Calculated properties

crystal  case  functional  remark  N 1s core ionization energy (relative to the vacuum level of the surface with no adsorbate, calibrated using one experimental peak) [eV]
clean monoclinic HfO$_2$($\bar{1}$11) surface  N atom (in C9H17N2Zr; bonded to 2 C and Zr, and to Hf of the surface; one of 2 alike) of the adsorbed product of the step ZrCp(NMe2)3 → Zr(C5H5)(NMe2)2* + NMe2*, adsorbate coverage of 0.76 per nm²  PBEsol ΔSCF on r2SCAN+rVV10 geometries  its lab check passed, but had no case like this; the product may have lower forms  403.66